First-principles data

Task: estimate the PET-OMat-S (machine-learned potential) result for tetragonal GaInNi12MoV [#107].
Answer: enthalpy of formation -0.18 eV atom⁻¹

Task: estimate the PET-OMat-S (machine-learned potential) result for orthorhombic Cd3PbSe2TeS [#42].
Answer: enthalpy of formation -0.50 eV atom⁻¹

Task: estimate the DFT-PBEsol result for monoclinic NbTaScLuO8 [#3].
Answer: enthalpy of formation -3.25 eV atom⁻¹

Task: estimate the DFT-HSE06 result for Ag2Cu3In [Cm] (remark: doubtful: it includes the strain energy of another functional's geometry).
Answer: enthalpy of formation 0.03 eV atom⁻¹